| Compound | Case | Functional | Remark | Result |
|---|---|---|---|---|
| the reaction SiHF3* → SiF3* + H* on Mo(110) | - | rev-vdW-DF2 | not checked against measurements | ΔE_rxn (species adsorbed separately) -1.62 eV |
| bare Ru(0001) | reaction Ru(dmbd)(CO)3 → Ru(dmbd)(CO)2* + CO* (Ru(dmbd)(CO)3 = tricarbonyl(2,3-dimethylbutadiene)ruthenium) at a full inhibitor layer of pyridine (bound by pyridine → pyridine*; 2.5 per nm²), less one molecule per cell,, 1.57 nm² cell | optB88-vdW//r²SCAN+rVV10 | not checked against measurements | reaction energy to the adsorbed products, relative to the separated reactants -3.64 eV |